DFT results

| formula | symmetry | case | functional | remark | result |
|---|---|---|---|---|---|
| 4H-SiC | P63mc | Sc on Si's site next to interstitial C, 4H polytype, charge -2, spin 1/2, on the quasi-cubic site of Si, about Cs symmetry, nucleus: Sc with 5 C at 2.09 to 2.17 Å, part of the defect, 2.09 Å from the atom with the most spin | PBEsol on HSE06 geometries | transition-metal guests' couplings missed their lab check | isotropic ⁴⁵Sc hyperfine coupling constant A_iso -10.2 MHz; ⁴⁵Sc dipolar hyperfine coupling constant T (A∥ = a_iso + 2T) 19.4 MHz |
| hexagonal La2O3 | P-3m1, no. 164 | Si–vacancy defect pair (Si_{La}–V_{O}), charge 0, spin 1/2, on the O site with 4 La at a mean 2.39 Å, about Cs symmetry, nucleus: La with 7 O at 2.33 to 2.77 Å, 3.85 Å from the atom with the most spin, mean of 2 alike | DD-PBE0 on HSE06 geometries | hardly checked against measurements for such a metal; this charge is never the stable one; the orbital term is left out, and may be large; the isotropic part lacks core polarization | A_iso(¹³⁹La) 16.8 MHz; lanthanum-139 axial hyperfine parameter b (with A∥ = a + 2b) -0.37 MHz |
| an O vacancy with added 2 H near the interface of Al2O3 on GaN(0001) | - | 0.8 Å into the amorphous Al2O3 from interface 1, the Ga face, (0001), of GaN against Al2O3 | hybrid DFT (HSE06) | one site in one model; a lower structure may be missing; not checked against measurements | binding energy of 2 H relative to free atoms (positive = bound), in charge state +2 before and after 5.09 eV; energy released on binding 2 free H atoms, EF at mid-gap of GaN 5.09 eV |
| gas-phase reaction of Rh(hfac)(CO)2 with NH3 to give RhH(hfac)(NH2)(CO)2 | - | hfac: hexafluoroacetylacetonate | transition-state theory with Eckart tunneling on ωB97M-V//ωB97X-D3(BJ) | this method missed its lab check on rates; may be far slower at low pressure | log10 of the per-collision reaction probability at 100 °C in the high-pressure limit -27.2; log10 of the per-collision reaction probability at 200 °C in the high-pressure limit -22.4; log10 of the per-collision reaction probability at 300 °C in the high-pressure limit -19.2; log10 of the per-collision reaction probability at 400 °C in the high-pressure limit -16.9 |
| amorphous-phase CaMgSi2O6 | - | reaction Mg-O + NH3 → Mg-NH2 + H-O of one molecule with one Mg-O bond, representative site with a 1.96 Å Mg–O bond, target Mg bound to 4 O, leaving O bound to 1 Si, 1 Mg and 1 Ca inclined at 104° and 127° to the bond | PBE0-D3(BJ) on r2SCAN+rVV10 geometries | not checked against measurements; a learned potential made the glass; other bonds change too; the search is unsure in glasses with a metal | encounter complex energy relative to the infinitely separated molecule and glass 0.02 eV |
| reaction SiCl4* → SiCl3* + Cl* on Si-terminated PtSi(011) (axes b < a < c) precovered with 3.8 PF3 per nm² | - | supercell area of 1.58 nm² | r2SCAN+rVV10//rev-vdW-DF2 | the same calculation in rev-vdW-DF2 missed its lab check on clean surfaces' barriers; the layer has a lower arrangement that the search missed; the barrier may be too high, as the path starts above the reactants' lowest state; the surface itself rearranges; the layer rearranges into a higher form than its reference, and a lower one may exist | reaction barrier measured from the adsorbed reactant 1.22 eV; energy of the activated complex relative to the reactant in the gas phase 0.79 eV |
| clean Ru(0001) | - | C atom (bonded to N and 3 C; one of 2 alike) of intact adsorbed SiH2(NHtBu)2, areal coverage of 0.63 per square nanometer | r2SCAN on r2SCAN+rVV10 geometries | at best metastable, as a reacted form is lower | initial-state Bader charge of C (no core hole) 0.47 e; QTAIM charge of C in the presence of the core hole, including the hole's charge -0.67 e; number of electrons gained by the adsorbate on core-hole formation from Bader analysis, which overestimates the charge transfer 0.32; initial-state ΔBE(C 1s) range across like atoms (max − min) 0.20 eV |
| single hydrogen atom at an oxygen vacancy site in amorphous In-Al-Zn oxide, cation ratio In:Al:Zn = 3:1:2 | - | -1 charge state, H–Zn and H–In bond lengths 1.69 and 1.97 Å, shortest H···O distance 2.78 Å | DFT (r2SCAN) | a learned potential made the glass; this method's wavenumbers just missed their lab check | wavenumber of the stiffest harmonic H mode 1368 cm-1; q_Bader(H) -0.47 e |